AuZr7O16 (P1) / r2SCAN meta-GGA / bulk modulus: 197 GPa
Fe5(PO4)4 (P-1) / r2SCAN meta-GGA / bulk modulus: 74 GPa
Fe3Pt4Al (#123) / r2SCAN meta-GGA / bulk modulus: 214 GPa
CaCTeO5 (Pbca) / r2SCAN+rVV10 / bulk modulus: 66 GPa
Fe2Co2NiAl (#164) / r2SCAN meta-GGA / bulk modulus: 184 GPa
monazite-type CaSO4 (P21/c) / r2SCAN meta-GGA / bulk modulus: 76 GPa; vs lab value: CaSO4 (anhydrite, Cmcm): bulk modulus = 54 GPa
pyrochlore Lu2Hf2O7 (Fd-3m) / r2SCAN+rVV10 / bulk modulus: 192 GPa
CuGePS (#160) / r2SCAN+rVV10 / bulk modulus: 90 GPa
Sr8Mn3N8 (#12) / r2SCAN+U / bulk modulus: 63 GPa
CuNiCr2O8 (#2) / r2SCAN+U+rVV10 / bulk modulus: 73 GPa
Zn2TaN3 (#186) / r2SCAN meta-GGA / bulk modulus: 161 GPa
CsDyCdTe3 (#63) / r2SCAN+rVV10 / bulk modulus: 22 GPa
Mg16Hf7TcO32 (#12) / r2SCAN meta-GGA / bulk modulus: 144 GPa
Lu17Al6RuO36 (P1) / r2SCAN meta-GGA / bulk modulus: 170 GPa
ZnBe2Se3 (#9) / r2SCAN meta-GGA / bulk modulus: 74 GPa
Zr3TiN4 (#166) / r2SCAN meta-GGA / bulk modulus: 266 GPa
Sc2CuSi (#11) / r2SCAN+rVV10 / bulk modulus: 99 GPa
V6SnAs (#200) / r2SCAN meta-GGA / bulk modulus: 189 GPa
Bi2O2Se (I4/mmm) / r2SCAN+rVV10 / bulk modulus: 91 GPa
Er2CuGa (#123) / r2SCAN meta-GGA / bulk modulus: 78 GPa
CaAg2Te2 (#164) / r2SCAN+rVV10 / bulk modulus: 49 GPa
Ti3O4 (#139) / DFT (PBEsol) / bulk modulus: 237 GPa
VMo3 (#225) / DFT (PBEsol) / bulk modulus: 264 GPa
InMo7(P2O7)8 (#2) / r2SCAN+U / bulk modulus: 58 GPa
ZrNbNi6 (P-6m2) / r2SCAN meta-GGA / bulk modulus: 210 GPa
Ni4Pt5 (#139) / r2SCAN+rVV10 / bulk modulus: 249 GPa
GdIn3 (#221) / r2SCAN meta-GGA / bulk modulus: 59 GPa
Cd3Pt(H2PO3)8·4H2O (#1) / r2SCAN+rVV10 / bulk modulus: 38 GPa
SrRh4As12 (Im-3) / r2SCAN meta-GGA / bulk modulus: 119 GPa
CaNi5B2 (#71) / r2SCAN meta-GGA / bulk modulus: 164 GPa
Co16Ru47Ga (#8) / r2SCAN meta-GGA / bulk modulus: 284 GPa
Ba2CuO4 (I4/mmm) / r2SCAN meta-GGA / bulk modulus: 99 GPa